Calculated properties

Calculations on one impact of a neutral 5 eV O atom on clean m-HfO2(-111) (incident along the normal, aimed at a point 0.1 Å from the highest Hf atom, on a line that passes 1.69 Å from O at the top and 0.10 Å from Hf 0.9 Å below the top, slab at 0 K, depths below the host's highest atom, negative above it) with r²SCAN molecular dynamics (remark: the total energy wasn't well conserved; one trajectory, not a mean) yield an E_kin of the projectile at 1.2 fs of 5.05 eV, an E_kin of the projectile at 9.2 fs of 5.15 eV, an E_kin of the projectile at 17.1 fs of 5.46 eV, an E_kin of the projectile at 24.7 fs of 5.87 eV, an E_kin of the projectile at 34.5 fs of 0.45 eV and an E_kin of the projectile at 45.4 fs of 4.20 eV.
Calculations on one impact of a neutral 15 eV Ar atom on adsorbate-free W(110) (normal impact on a slab at 0 K, aimed 0.1 Å away from the topmost W, with a top W atom 0.10 Å off the incident axis and another W, 2.1 Å deep, 1.48 Å off it, signed depth from the topmost host atom, negative outward) with r²SCAN molecular dynamics (remark: one trajectory, not a mean) yield an E_kin of the projectile at 51 fs of 7.29 eV, an E_kin of the projectile at 61.7 fs of 7.96 eV and an E_kin of the projectile at 72.2 fs of 8.11 eV.
Calculations on one impact of a neutral 6.8 eV Xe atom on adsorbate-free Pt(111) (angle to normal: 45°, impact parameters: 1.59 Å and 1.69 Å (two top-layer Pt atoms), slab temperature: 0 K, depth origin: topmost host atom, positive downward) with r²SCAN molecular dynamics (remark: one trajectory, not a mean) yield an E_kin of the projectile at 113.7 fs of 3.93 eV, an E_kin of the projectile at 136.4 fs of 3.38 eV, an E_kin of the projectile at 193.3 fs of 3.87 eV, an E_kin of the projectile at 246.8 fs of 4.10 eV, an E_kin of the projectile at 299.8 fs of 4.07 eV and an E_kin of the projectile at 353.2 fs of 4.01 eV.
With r²SCAN molecular dynamics, we obtain for one impact of a neutral 5 eV H atom on F-terminated Si(100)-(2×1) (one F per dimer atom) (incident along the normal, on a line that passes 1.31 Å from Si 2.5 Å below the top and 0.63 Å from Si 3.9 Å below the top, slab at 0 K, depths below the host's highest atom, negative above it) (remark: one trajectory, not a mean) an E_kin of the projectile at 0.3 fs of 5.01 eV, an E_kin of the projectile at 2.3 fs of 5.00 eV, an E_kin of the projectile at 4.4 fs of 4.96 eV, an E_kin of the projectile at 6.4 fs of 4.95 eV, an E_kin of the projectile at 8.5 fs of 5.04 eV and an E_kin of the projectile at 10.5 fs of 5.16 eV.
Calculations on one impact of a neutral 25 eV Ar atom on initially bare Cu(111), after adding 9.1 Cl per nm² (incident along the normal, aimed at a point 0.1 Å from the middle of the widest gap between the top atoms, on a line that passes 0.09 Å from Cu 0.5 Å below the top and 1.39 Å from Cu 2.5 Å below the top, slab at 0 K, depths below the host's highest atom, negative above it) with r²SCAN molecular dynamics (remark: one trajectory, not a mean) yield an E_kin of the projectile at 1.2 fs of 25.06 eV, an E_kin of the projectile at 7.1 fs of 25.02 eV, an E_kin of the projectile at 13 fs of 24.81 eV, an E_kin of the projectile at 19 fs of 23.78 eV, an E_kin of the projectile at 25.5 fs of 11.59 eV and an E_kin of the projectile at 28.3 fs of 1.88 eV.